Calculated properties

- CuGa5Se8 (space group P-42m), -3.6% uniaxial strain along [110], other dimensions held: DFT-PBEsol mean nearest-neighbor separation 2.400 Å, distance from selenium to the closest atom in its first coordination shell 2.378 Å, longest Se–X distance (X = first-shell neighbor) 2.478 Å
- monoclinic Cr3Se4 (space group C2/m), +1.6% uniaxial strain along [010], other dimensions held: DFT-PBE mean nearest-neighbor separation 2.557 Å, distance from selenium to the closest atom in its first coordination shell 2.518 Å, longest Se–X distance (X = first-shell neighbor) 2.672 Å
- V4Co4N (space group Imm2), -3% uniaxial strain along [010], other dimensions held: DFT-PBEsol mean nearest-neighbor separation 1.991 Å, distance from nitrogen to the closest atom in its first coordination shell 1.815 Å, longest N–X distance (X = first-shell neighbor) 1.921 Å
- ZnTe (space group P6422), +2.25% biaxial strain in the (0001) plane, other dimensions held: DFT-PBEsol mean nearest-neighbor separation 2.702 Å, distance from tellurium to the closest atom in its first coordination shell 2.702 Å, longest Te–X distance (X = first-shell neighbor) 2.702 Å